hydrogenated amorphous SiC with 42 atomic percent hydrogen (simulated as Si40C44H60), reaction Si-C + HBr → Si-Br + H-C of one molecule with one Si-C bond, at one 1.88 Å bond picked as typical, with the attacked Si bonded to 3 C and 1 Si, and the leaving C to 2 H and 2 Si at angles of 101°, 113° and 116° to the bond by r2SCAN+rVV10 (remark: barely checked against measurements; the glass is a bond-switching model; other bonds change too; probably about 0.2 eV too low, to judge by coupled cluster on molecules; a higher saddle may lie on the way) → energy of the activated complex relative to the free gas and the bare glass 2.13 eV, reaction barrier measured from the molecule's most stable state beside the bond 0.48 eV
hydroxylated (101) surface of α-cristobalite SiO2, 4.9 OH nm⁻², all single silanols, reaction O-H* + Co(iPr-amd)2 → O-Co(iPr-amd)* + HiPr-amd (first ligand exchange; iPr-amd = N,N'-diisopropylacetamidinato), 1.63 nm² supercell by r2SCAN+rVV10 (remark: this method missed its lab check on barriers; a spin crossing wasn't calculated) → ΔE‡ measured from the infinitely separated reactants -1.04 eV, energy barrier of the reverse surface reaction, from adsorbed products 0.92 eV, overall activation energy, largest rise from any state to a later one, with desorption included 1.44 eV
Si42C10O64 model of amorphous silicon oxycarbide containing 9 at.% carbon and no hydrogen, reaction Si-O + HBr → Si-Br + H-O of one molecule with one Si-O bond, lowest among the bonds of this kind examined by PBE0-D3(BJ) on r2SCAN+rVV10 geometries (remark: barely checked against measurements; the glass is a bond-switching model; probably about 0.2 eV too low, to judge by coupled cluster on molecules) → energy of the activated complex relative to the free gas and the bare glass -0.04 eV
a-InGaZnO4, reaction Ga-O + CH3OH → Ga-OCH3 + H-O of one molecule with one Ga-O bond, one site chosen for a low-lying TS, bond length 1.91 Å, attacked Ga neighbors: 5 O, leaving O neighbors: 2 Ga + 1 In, angles to the bond: 104°, 105° by r2SCAN on r2SCAN+rVV10 geometries (remark: barely checked against measurements; a learned potential made the glass; other bonds change too; probably about 0.2 eV too low, to judge by coupled cluster on molecules; the search is unsure in glasses with a metal) → energy of the activated complex relative to the free gas and the bare glass 1.12 eV
a-La2Hf2O7, reaction La-O + NH3 → La-NH2 + H-O of one molecule with one La-O bond, lowest among the bonds of this kind examined by r2SCAN+rVV10 (remark: barely checked against measurements; a learned potential made the glass; probably about 0.2 eV too low, to judge by coupled cluster on molecules; the search is unsure in glasses with a metal; the energy may include a settling of the glass) → energy of the activated complex relative to the free gas and the bare glass 0.03 eV
a-GeSe2, reaction Se-Se + HBr → Se-Br + H-Se of one molecule with one Se-Se bond, one 2.34 Å bond taken as representative, with the attacked Se bonded to 1 Se and 1 Ge and the leaving Se bonded to 1 Se and 1 Ge at an angle of 102° to the bond by r2SCAN+rVV10 (remark: barely checked against measurements; a learned potential made the glass; probably about 0.2 eV too low, to judge by coupled cluster on molecules; the highest of 2 saddles; the attacked bond doesn't fully break) → energy of the activated complex relative to the free gas and the bare glass 1.28 eV, reaction barrier measured from the molecule's most stable state beside the bond 1.76 eV
a-Y2Si2O7, reaction Si-O + NH3 → Si-NH2 + H-O of one molecule with one Si-O bond, one site chosen for a low-lying TS, bond length 1.61 Å, attacked Si neighbors: 4 O, leaving O neighbors: 1 Si + 2 Y, angles to the bond: 88°, 141° by r2SCAN on r2SCAN+rVV10 geometries (remark: barely checked against measurements; a learned potential made the glass; other bonds change too; probably about 0.2 eV too low, to judge by coupled cluster on molecules; the search is unsure in glasses with a metal; the highest of 2 saddles; the attacked bond doesn't fully break) → energy of the activated complex relative to the free gas and the bare glass 0.69 eV
silicon-rich hydrogenated amorphous silicon nitride (SiN:H) with 13% H (modelled as Si52N56H16), reaction Si-Si + NH3 → Si-NH2 + H-Si of one molecule with one Si-Si bond, mean over 3 typical bonds by rev-vdW-DF2 on r2SCAN+rVV10 geometries (remark: barely checked against measurements; the glass is a bond-switching model; probably about 0.2 eV too low, to judge by coupled cluster on molecules; many such bonds gave no path; at some sites a higher saddle may lie on the way) → energy of the activated complex relative to the free gas and the bare glass 2.50 eV
porous OSG (SiCOH) network of composition Si27C18O45H54 with three Si atoms for every two methyl groups, reaction Si-CH3 + CH3OH → Si-OCH3 + CH4 of one molecule with one Si-CH3 bond, site selected as typical, Si–C distance 1.83 Å, first shell of 3 O and 1 C for the attacked Si, 3 H and 1 Si for the leaving C, Si–C–neighbor angles 110°, 110°, 112° by r2SCAN+rVV10 (remark: barely checked against measurements; the glass is a bond-switching model; probably about 0.2 eV too low, to judge by coupled cluster on molecules) → energy of the activated complex relative to the free gas and the bare glass 1.59 eV, reaction barrier measured from the molecule's most stable state beside the bond 2.10 eV
a-ZnSnO3, reaction Zn-O + NH3 → Zn-NH2 + H-O of one molecule with one Zn-O bond, at one 1.96 Å bond picked for a low product, with the attacked Zn bonded to 4 O, and the leaving O to 3 Zn and 1 Sn at angles of 98°, 109° and 148° to the bond by rev-vdW-DF2 on r2SCAN+rVV10 geometries (remark: barely checked against measurements; a learned potential made the glass; other bonds change too; probably about 0.2 eV too low, to judge by coupled cluster on molecules; the search is unsure in glasses with a metal; the attacked bond doesn't fully break; includes a lasting rearrangement of the glass) → energy of the activated complex relative to the free gas and the bare glass 1.94 eV
H-terminated InN(0001)-(2×2) with N adatoms, reaction NH2(g) + H* → NH3(g) (abstraction by a radical) at a surface N adatom, 1.30 nm² supercell by rev-vdW-DF2//r2SCAN+rVV10 (remark: r2SCAN+rVV10 missed its lab check on barriers) → ΔE‡ measured from the infinitely separated reactants -0.84 eV, energy barrier of the reverse surface reaction, from adsorbed products 0.03 eV
clean Si(111)-(2×2) adatom reconstruction, reaction Sb(CH3)3(g) → Sb(CH3)2* + CH3* (dissociative adsorption; Sb(CH3)2 goes to the Si rest atom and CH3 to the Si adatom) at an adatom and the nearest rest atom (bare Si and bare Si), 1.54 nm² supercell by HSE06-D3(BJ)//r2SCAN+rVV10 (remark: r2SCAN+rVV10 missed its lab check on barriers; a spin crossing wasn't calculated; the path was followed in a higher electronic state) → ΔE‡ measured from the infinitely separated reactants -0.32 eV, reverse activation barrier Ea(rev) 2.65 eV
amorphous SiOCN with 11% H (modelled as Si40O40N18C10H14), reaction Si-N + H2S → Si-SH + H-N of one molecule with one Si-N bond, at one 1.74 Å bond picked for a low transition state, with the attacked Si bonded to 1 O, 1 N and 2 C, and the leaving N to 1 H and 2 Si at angles of 113° and 121° to the bond by PBE0-D3(BJ) on r2SCAN+rVV10 geometries (remark: barely checked against measurements; the glass is a bond-switching model; probably about 0.2 eV too low, to judge by coupled cluster on molecules; the attacked bond doesn't fully break) → energy of the activated complex relative to the free gas and the bare glass 0.29 eV, reaction barrier measured from the molecule's most stable state beside the bond 0.75 eV
a-GeO2, reaction Ge-O + HBr → Ge-Br + H-O of one molecule with one Ge-O bond, lowest among the bonds of this kind examined by r2SCAN+rVV10 (remark: barely checked against measurements; a learned potential made the glass; probably about 0.2 eV too low, to judge by coupled cluster on molecules; the attacked bond doesn't fully break; a higher saddle may lie on the way) → energy of the activated complex relative to the free gas and the bare glass -0.11 eV
amorphous GeSe, reaction Ge-Ge + H2O → Ge-OH + H-Ge of one molecule with one Ge-Ge bond, at one 2.47 Å bond picked as typical, with the attacked Ge bonded to 2 Se and 2 Ge, and the leaving Ge to 2 Se and 2 Ge at angles of 91°, 102° and 151° to the bond by r2SCAN+rVV10 (remark: barely checked against measurements; a learned potential made the glass; probably about 0.2 eV too low, to judge by coupled cluster on molecules) → energy of the activated complex relative to the free gas and the bare glass 1.89 eV, reaction barrier measured from the molecule's most stable state beside the bond 2.42 eV
Si30C10O55H30 model of organosilicate glass (SiCOH) with a methyl-to-silicon ratio of 1:3, reaction Si-CH3 + H2S → Si-SH + CH4 of one molecule with one Si-CH3 bond, site selected as typical, Si–C distance 1.84 Å, first shell of 3 O and 1 C for the attacked Si, 3 H and 1 Si for the leaving C, Si–C–neighbor angles 107°, 113°, 114° by r2SCAN on r2SCAN+rVV10 geometries (remark: barely checked against measurements; the glass is a bond-switching model; probably about 0.2 eV too low, to judge by coupled cluster on molecules) → energy of the activated complex relative to the free gas and the bare glass 2.54 eV, reaction barrier measured from the molecule's most stable state beside the bond 2.73 eV
a-SiOₓ (x = 1.75, Si40O70 model), reaction Si-Si + H2 → Si-H + H-Si of one molecule with one Si-Si bond, lowest among the bonds of this kind examined by r2SCAN on r2SCAN+rVV10 geometries (remark: barely checked against measurements; the glass is a bond-switching model; probably about 0.2 eV too low, to judge by coupled cluster on molecules) → energy of the activated complex relative to the free gas and the bare glass 2.35 eV
amorphous As2Se3, reaction As-Se + HF → As-F + H-Se of one molecule with one As-Se bond, mean over 3 typical bonds by PBE0-D3(BJ) on r2SCAN+rVV10 geometries (remark: barely checked against measurements; a learned potential made the glass; probably about 0.2 eV too low, to judge by coupled cluster on molecules; at some sites a higher saddle may lie on the way) → energy of the activated complex relative to the free gas and the bare glass 1.21 eV, reaction barrier measured from the molecule's most stable state beside the bond 1.53 eV
a-Hf2Si2O5N2, reaction Si-O + HCl → Si-Cl + H-O of one molecule with one Si-O bond, attack on Si bonded to 3 O and 1 N, cleaving one 1.61 Å bond to O that bridges 2 Si at 176°, site chosen for low TS energy by PBE0-D3(BJ) on r2SCAN+rVV10 geometries (remark: barely checked against measurements; a learned potential made the glass; probably about 0.2 eV too low, to judge by coupled cluster on molecules; the search is unsure in glasses with a metal; the attacked bond doesn't fully break; a higher saddle may lie on the way) → energy of the activated complex relative to the free gas and the bare glass 0.92 eV
Cl-passivated Ge(001)-(2×1), reaction SiH2(g) + Cl* → SiH2Cl* (insertion in a surface bond) at a surface Ge atom, 2.56 nm² supercell by RPBE//r2SCAN+rVV10 (remark: not checked against measurements; a barrierless path may exist; a lower path may exist; a structure isn't fully relaxed; other bonds change too) → ΔE‡ measured from the infinitely separated reactants -0.23 eV
amorphous Si28B6P4O75 (BPSG, 3 B : 2 P : 14 Si), reaction B-O + H2S → B-SH + H-O of one molecule with one B-O bond, at one 1.37 Å bond chosen for a low-energy saddle point, where the B under attack has 3 O neighbours and the leaving O has 1 B and 1 Si, its other bond lying at 127° to this one by r2SCAN+rVV10 (remark: barely checked against measurements; the glass is a bond-switching model; probably about 0.2 eV too low, to judge by coupled cluster on molecules) → energy of the activated complex relative to the free gas and the bare glass 1.04 eV, reaction barrier measured from the molecule's most stable state beside the bond 1.19 eV
a-La2Si2O7, reaction Si-O + NH3 → Si-NH2 + H-O of one molecule with one Si-O bond, lowest among the bonds of this kind examined by r2SCAN on r2SCAN+rVV10 geometries (remark: barely checked against measurements; a learned potential made the glass; probably about 0.2 eV too low, to judge by coupled cluster on molecules; the search is unsure in glasses with a metal; includes a lasting rearrangement of the glass) → energy of the activated complex relative to the free gas and the bare glass 0.74 eV
a-GeS2, reaction Ge-S + H2 → Ge-H + H-S of one molecule with one Ge-S bond, 3-bond average, typical sites by r2SCAN on r2SCAN+rVV10 geometries (remark: barely checked against measurements; a learned potential made the glass; probably about 0.2 eV too low, to judge by coupled cluster on molecules) → energy of the activated complex relative to the free gas and the bare glass 2.13 eV, reaction barrier measured from the molecule's most stable state beside the bond 2.01 eV
BSG dielectric containing four boron atoms per 15 silicon atoms (represented by Si30B8O72), reaction Si-O + HCl → Si-Cl + H-O of one molecule with one Si-O bond, for one representative 1.62 Å Si–O bond, attacked Si coordinated by 4 O, leaving O by 2 Si, Si–O–Si angle 151° by rev-vdW-DF2 on r2SCAN+rVV10 geometries (remark: barely checked against measurements; the glass is a bond-switching model; probably about 0.2 eV too low, to judge by coupled cluster on molecules) → energy of the activated complex relative to the free gas and the bare glass 1.57 eV, reaction barrier measured from the molecule's most stable state beside the bond 2.01 eV